Calculated properties

According to PBEsol, LaNiO2 (space group P4/mmm) (-0.8% (001) biaxial strain) (remark: without LO-TO splitting) has a top optical phonon of 577 cm-1.
At the HSE06 level, SrC6 (space group R-3m) shows a calculated band gap of 0.0 eV. Experimentally, SrC6 (P63/mmc) has a band gap of 0 eV (a metal, no gap).
At the r2SCAN0 level, Rb2Na2SeTe (space group P4mm) shows a calculated smallest direct gap of 3.743 eV.
According to PET-OMAD-S (machine-learned potential), InGa2Sb3 (space group C2/m) has a volume of 31 Å³/atom.
At the HSE06 level, BaCu2As2 (space group P4/nmm) (on the lattice of BaCu2Sb2) shows a calculated band gap of 0.0 eV.
According to r²SCAN, RhPt2Al3 (space group P4/mmm) has a lattice constant a of 2.927 Å, a lattice constant c of 9.815 Å, a density of 11.33 g/cm³, a mean distance to the nearest neighbour of 2.624 Å and a mean distance from Rh to its 14 nearest neighbours of 2.771 Å.
At the mBEEF level, Au2In3Ag (space group R3m) shows a density of states within about 0.2 eV of the Fermi level of 0.316 states/eV per atom.
According to PBEsol, NbTa2Mo (space group Fm-3m) has a bulk modulus of 219 GPa.
According to G0W0+BSE, K2NaH2F (space group Cm) (+2.4% (001) biaxial strain) has a binding energy of the lowest direct exciton of 1.140 eV, an energy of the lowest bright exciton of 5.066 eV and a refractive index at 589 nm with excitons of 1.623.
According to DD-r2SCANH, beta-GaN (sheared by +1.2% between the [110] and [001] axes) has a calculated band gap of 3.3 eV. As measured, unstrained GaN (zincblende, F-43m) has a band gap of 3.3 eV (0 K).
At the rev-vdW-DF2 level, ScHf3Zr (space group Cm) shows a volume of 22 Å³/atom.
According to r²SCAN, ZrTaFe2 (space group P4/mmm) has a lattice constant a of 3.108 Å, a lattice constant c of 6.320 Å, a density of 10.44 g/cm³ and a mean distance to the nearest neighbour of 2.675 Å.
According to PBEsol, TiIrAl5 (space group P4/mmm) (remark: without LO-TO splitting) has a top optical phonon of 368 cm-1.
At the HSE06 level, Mg2TaIn (space group P4/mmm) shows an energy of formation of 0.2 eV/atom.
According to PBEsol, MgCd2Zn2O5 (space group R3m) has a calculated band gap of 0.2 eV.
According to HSE06, LaSc2NC2 (space group P-3m1) has a lowest optical phonon at the zone centre (negative if imaginary) of 115.1 cm⁻¹.
At the MACE-MPA-0+D3(BJ) (machine-learned potential) level, Cu2YGaSe4 (space group I-42m) (remark: without LO-TO splitting) shows a top optical phonon of 243 cm-1.
At the GAM level, Ba2Ca2SiGeSe8 (space group Pm) shows a hole mass (harmonic mean over directions) of 0.711 m_e.
At the r2SCAN+D3(BJ)-ATM level, K2HgBr2Cl2 (space group C2/m) shows a mean electron mass of 0.43 m_e.
According to vdW-DF3-opt2, Ca2SeTe (space group P-6m2) (remark: without LO-TO splitting) has a top optical phonon of 219 cm-1.
At the PBEsol level, Ag3Tl3Te4Se2 (space group C2/m) shows a density of states within about 0.4 eV of the Fermi level of 0.579 states/eV per atom, a shear modulus (Hill average) of 19.31 GPa, a Young's modulus (Hill average) of 51.78 GPa, a highest zone-centre vibration of the computed cell of 144.1 cm⁻¹, an energy of mixing from AgTlSe2 and AgTlTe2 in the R-3m structure of 4.427 meV/atom and a Poisson's ratio (Hill average) of 0.341.
At the r2SCAN-L level, TiCuGe (space group P-62m) shows a calculated band gap of 0.0 eV.
At the MS-PBEl level, Sr2Cu (space group Pnnm) (same cell size and shape as Sr2Au) shows a density of states within about 0.2 eV of the Fermi level of 0.682 states/eV per atom.
According to r²SCAN, Zn2GaPN4 (space group I-4) (+1% (001) biaxial strain) has an energy relative to the unstrained cell of 1.666 meV/atom and a mean in-plane stress, positive in tension of 2.495 GPa.
At the r²SCAN level, Ca3NbN3 (space group Cmcm) (remark: doubtful) shows a hole mass (harmonic mean over directions) of 0.488 m_e.
At the r²SCAN level, KLiCdS2 (space group I-4m2) shows a hole mass (harmonic mean over directions) of 0.848 m_e.
According to r²SCAN, GaAlN2 (space group Pmm2) has a volume of 11 Å³/atom.
According to OFR2, WGe2 (space group I4/mmm) (ε_biax = +2% in the (001) plane, all other strains zero) has a density of states within about 0.2 eV of the Fermi level of 0.248 states/eV per atom, a mean Fermi velocity of 4.197 10⁵ m/s, an energy relative to the unstrained cell of 14.52 meV/atom and a mean in-plane stress, positive in tension of 8.515 GPa.
At the PET-OMat-S (machine-learned potential) level, Co3Ag2Cu (space group C2/m) shows a lowest optical phonon at the zone centre (negative if imaginary) of 83.80 cm⁻¹.
According to PBEsol, Y2NiP (space group Amm2) has a density of states within about 0.2 eV of the Fermi level of 0.865 states/eV per atom, a mean Fermi velocity of 2.214 10⁵ m/s, a shear modulus (Hill average) of 55.89 GPa, a Young's modulus (Hill average) of 140.4 GPa, a Drude plasma energy (mean over directions) of 2.693 eV and a resistivity times mean free path, ρλ (mean over directions) of 19.67 10⁻¹⁶ Ω m².
According to HSE06, AgGaCl3Br (space group P1) (+2% uniaxial strain along [100], other dimensions held) has a lowest optical phonon at the zone centre (negative if imaginary) of 23.58 cm⁻¹.
According to LAK, ScLaAl2Si2 (space group P-3m1) has a volume of 21 Å³/atom.